pair of neutral C and Ba atoms in vacuum, lowest electronic state found, relative to the separate atoms by scalar-relativistic Hartree-Fock (remark: not checked against measurements) -> interaction potential at an internuclear distance of 1.6 Å 4.456 eV, interaction potential at an internuclear distance of 1.8 Å 1.649 eV, interaction potential at an internuclear distance of 2 Å -0.296 eV
an isolated pair of neutral Cu and Rb atoms, lowest electronic state found, relative to the separate atoms by scalar-relativistic r2SCAN (remark: not checked against measurements) -> interaction potential at an internuclear distance of 2 Å 0.380 eV, interaction potential at an internuclear distance of 2.2 Å -0.672 eV, interaction potential at an internuclear distance of 2.4 Å -1.240 eV
pair of neutral Na and I atoms in vacuum, lowest electronic state found, relative to the separate atoms by scalar-relativistic ωB97M-V (remark: not checked against measurements) -> interaction potential at an internuclear distance of 0.5 Å 1124.1 eV, interaction potential at an internuclear distance of 0.6 Å 657.0 eV, interaction potential at an internuclear distance of 0.7 Å 410.1 eV, interaction potential at an internuclear distance of 0.8 Å 255.9 eV, interaction potential at an internuclear distance of 0.9 Å 159.0 eV, interaction potential at an internuclear distance of 1 Å 100.5 eV
pair of neutral Ne and La atoms in vacuum, lowest electronic state found, relative to the separate atoms by scalar-relativistic r2SCAN (remark: not checked against measurements) -> interaction potential at an internuclear distance of 0.2 Å 9902.3 eV, interaction potential at an internuclear distance of 0.25 Å 6090.1 eV, interaction potential at an internuclear distance of 0.3 Å 4036.5 eV, interaction potential at an internuclear distance of 0.35 Å 2796.1 eV, interaction potential at an internuclear distance of 0.4 Å 1972.4 eV, interaction potential at an internuclear distance of 0.45 Å 1420.5 eV
an isolated pair of neutral S and Sc atoms, lowest electronic state found, relative to the separate atoms by scalar-relativistic CCSD(T) (remark: not checked against measurements) -> interaction potential at an internuclear distance of 1 Å 75.92 eV, interaction potential at an internuclear distance of 1.2 Å 31.54 eV, interaction potential at an internuclear distance of 1.3 Å 20.22 eV, interaction potential at an internuclear distance of 1.5 Å 6.393 eV, interaction potential at an internuclear distance of 1.6 Å 2.257 eV, interaction potential at an internuclear distance of 1.8 Å -2.483 eV
an isolated pair of neutral Hf and Pt atoms, lowest electronic state found, relative to the separate atoms by scalar-relativistic MP2 (remark: not checked against measurements; lacks spin-orbit coupling, which matters here) -> interaction potential at an internuclear distance of 1.1 Å 168.5 eV, interaction potential at an internuclear distance of 1.2 Å 101.2 eV, interaction potential at an internuclear distance of 1.3 Å 60.28 eV, interaction potential at an internuclear distance of 1.4 Å 34.70 eV, interaction potential at an internuclear distance of 1.5 Å 18.41 eV
pair of neutral Cr and Os atoms in vacuum, lowest electronic state found, relative to the separate atoms by scalar-relativistic LDA (remark: not checked against measurements; lacks spin-orbit coupling, which matters here) -> interaction potential at an internuclear distance of 1.6 Å -2.014 eV, interaction potential at an internuclear distance of 1.8 Å -4.283 eV, interaction potential at an internuclear distance of 2 Å -4.313 eV
pair of neutral Cu and La atoms in vacuum, lowest electronic state found, relative to the separate atoms by scalar-relativistic MP2 (remark: not checked against measurements; less sure, as one determinant describes the pair poorly) -> interaction potential at an internuclear distance of 1.2 Å 60.27 eV, interaction potential at an internuclear distance of 1.3 Å 38.12 eV, interaction potential at an internuclear distance of 1.4 Å 23.85 eV, interaction potential at an internuclear distance of 1.5 Å 14.63 eV, interaction potential at an internuclear distance of 1.6 Å 8.757 eV, interaction potential at an internuclear distance of 1.8 Å 2.815 eV
pair of neutral S and Pd atoms in vacuum, lowest electronic state found, relative to the separate atoms by scalar-relativistic LDA (remark: not checked against measurements) -> interaction potential at an internuclear distance of 0.6 Å 762.8 eV, interaction potential at an internuclear distance of 0.7 Å 462.2 eV, interaction potential at an internuclear distance of 0.8 Å 280.0 eV, interaction potential at an internuclear distance of 0.9 Å 166.1 eV, interaction potential at an internuclear distance of 1 Å 98.89 eV, interaction potential at an internuclear distance of 1.1 Å 59.23 eV
an isolated pair of neutral Be and Au atoms, lowest electronic state found, relative to the separate atoms by scalar-relativistic CCSD(T) (remark: not checked against measurements) -> interaction potential at an internuclear distance of 0.45 Å 703.7 eV, interaction potential at an internuclear distance of 0.5 Å 517.2 eV, interaction potential at an internuclear distance of 0.6 Å 296.6 eV, interaction potential at an internuclear distance of 0.7 Å 179.0 eV, interaction potential at an internuclear distance of 0.8 Å 110.3 eV, interaction potential at an internuclear distance of 0.9 Å 67.40 eV
pair of neutral Mg and Tc atoms in vacuum, lowest electronic state found, relative to the separate atoms by scalar-relativistic PBE0 (remark: not checked against measurements) -> interaction potential at an internuclear distance of 1.8 Å 3.118 eV, interaction potential at an internuclear distance of 2 Å 1.075 eV, interaction potential at an internuclear distance of 2.2 Å 0.233 eV, interaction potential at an internuclear distance of 2.4 Å -0.403 eV
an isolated pair of neutral Pd and Bi atoms, lowest electronic state found, relative to the separate atoms by scalar-relativistic LDA (remark: not checked against measurements; lacks spin-orbit coupling, which matters here) -> interaction potential at an internuclear distance of 1.2 Å 134.2 eV, interaction potential at an internuclear distance of 1.3 Å 86.07 eV, interaction potential at an internuclear distance of 1.4 Å 54.41 eV, interaction potential at an internuclear distance of 1.5 Å 33.92 eV, interaction potential at an internuclear distance of 1.6 Å 20.44 eV, interaction potential at an internuclear distance of 1.8 Å 5.827 eV
pair of neutral Kr and Lu atoms in vacuum, lowest electronic state found, relative to the separate atoms by scalar-relativistic PBE0 (remark: not checked against measurements) -> interaction potential at an internuclear distance of 1.4 Å 44.42 eV, interaction potential at an internuclear distance of 1.5 Å 30.87 eV, interaction potential at an internuclear distance of 1.6 Å 21.59 eV, interaction potential at an internuclear distance of 1.8 Å 10.67 eV, interaction potential at an internuclear distance of 2 Å 5.358 eV, interaction potential at an internuclear distance of 2.2 Å 2.752 eV
pair of neutral He and Ga atoms in vacuum, lowest electronic state found, relative to the separate atoms by scalar-relativistic PBE0 (remark: not checked against measurements) -> interaction potential at an internuclear distance of 0.3 Å 523.4 eV, interaction potential at an internuclear distance of 0.35 Å 356.8 eV, interaction potential at an internuclear distance of 0.4 Å 254.2 eV, interaction potential at an internuclear distance of 0.45 Å 187.8 eV, interaction potential at an internuclear distance of 0.5 Å 142.6 eV, interaction potential at an internuclear distance of 0.6 Å 85.64 eV
pair of neutral H and W atoms in vacuum, lowest electronic state found, relative to the separate atoms by scalar-relativistic CCSD(T) (remark: not checked against measurements; lacks spin-orbit coupling, which matters here) -> interaction potential at an internuclear distance of 1.1 Å 3.585 eV, interaction potential at an internuclear distance of 1.2 Å 0.862 eV, interaction potential at an internuclear distance of 1.3 Å -0.877 eV, interaction potential at an internuclear distance of 1.4 Å -1.949 eV
pair of neutral Xe and La atoms in vacuum, lowest electronic state found, relative to the separate atoms by scalar-relativistic LDA (remark: not checked against measurements) -> interaction potential at an internuclear distance of 1.4 Å 86.28 eV, interaction potential at an internuclear distance of 1.5 Å 62.50 eV, interaction potential at an internuclear distance of 1.6 Å 44.73 eV, interaction potential at an internuclear distance of 1.8 Å 22.28 eV, interaction potential at an internuclear distance of 2 Å 10.95 eV, interaction potential at an internuclear distance of 2.2 Å 5.248 eV
pair of neutral As and Xe atoms in vacuum, lowest electronic state found, relative to the separate atoms by scalar-relativistic LDA (remark: not checked against measurements) -> interaction potential at an internuclear distance of 0.3 Å 10446.3 eV, interaction potential at an internuclear distance of 0.35 Å 7092.9 eV, interaction potential at an internuclear distance of 0.4 Å 4955.6 eV, interaction potential at an internuclear distance of 0.45 Å 3487.6 eV, interaction potential at an internuclear distance of 0.5 Å 2532.8 eV, interaction potential at an internuclear distance of 0.6 Å 1440.3 eV
pair of neutral Na and V atoms in vacuum, lowest electronic state found, relative to the separate atoms by scalar-relativistic CCSD(T) (remark: not checked against measurements; less sure, as one determinant describes the pair poorly) -> interaction potential at an internuclear distance of 1.8 Å 2.337 eV, interaction potential at an internuclear distance of 2 Å 0.939 eV, interaction potential at an internuclear distance of 2.2 Å 0.114 eV, interaction potential at an internuclear distance of 2.4 Å -0.335 eV, interaction potential at an internuclear distance of 2.6 Å -0.551 eV
pair of neutral Co and Ta atoms in vacuum, lowest electronic state found, relative to the separate atoms by scalar-relativistic r2SCAN (remark: not checked against measurements; r2SCAN's free Co atom has a configuration that isn't the lowest in CCSD(T); lacks spin-orbit coupling, which matters here) -> interaction potential at an internuclear distance of 1.6 Å 0.647 eV, interaction potential at an internuclear distance of 1.8 Å -2.267 eV, interaction potential at an internuclear distance of 2 Å -2.749 eV
pair of neutral O and In atoms in vacuum, lowest electronic state found, relative to the separate atoms by scalar-relativistic CCSD(T) (remark: not checked against measurements) -> interaction potential at an internuclear distance of 1.8 Å -3.329 eV
pair of neutral Ge and Xe atoms in vacuum, lowest electronic state found, relative to the separate atoms by scalar-relativistic CCSD(T) (remark: not checked against measurements) -> interaction potential at an internuclear distance of 0.7 Å 840.6 eV, interaction potential at an internuclear distance of 0.8 Å 512.4 eV, interaction potential at an internuclear distance of 0.9 Å 316.3 eV, interaction potential at an internuclear distance of 1 Å 201.9 eV, interaction potential at an internuclear distance of 1.1 Å 133.8 eV, interaction potential at an internuclear distance of 1.2 Å 91.10 eV
an isolated pair of neutral Ag and In atoms, lowest electronic state found, relative to the separate atoms by scalar-relativistic PBE0 (remark: not checked against measurements) -> interaction potential at an internuclear distance of 2.4 Å -1.437 eV
pair of neutral O and F atoms in vacuum, lowest electronic state found, relative to the separate atoms by scalar-relativistic CCSD(T) (remark: not checked against measurements) -> interaction potential at an internuclear distance of 0.07 Å 9411.2 eV, interaction potential at an internuclear distance of 0.1 Å 5604.1 eV, interaction potential at an internuclear distance of 0.125 Å 3927.1 eV, interaction potential at an internuclear distance of 0.15 Å 2879.7 eV, interaction potential at an internuclear distance of 0.2 Å 1714.7 eV, interaction potential at an internuclear distance of 0.25 Å 1127.0 eV
pair of neutral Fe and Pb atoms in vacuum, lowest electronic state found, relative to the separate atoms by scalar-relativistic Hartree-Fock (remark: not checked against measurements; lacks spin-orbit coupling, which matters here) -> interaction potential at an internuclear distance of 1.6 Å 18.19 eV, interaction potential at an internuclear distance of 1.8 Å 8.310 eV, interaction potential at an internuclear distance of 2 Å 3.385 eV, interaction potential at an internuclear distance of 2.2 Å 1.081 eV, interaction potential at an internuclear distance of 2.4 Å 0.028 eV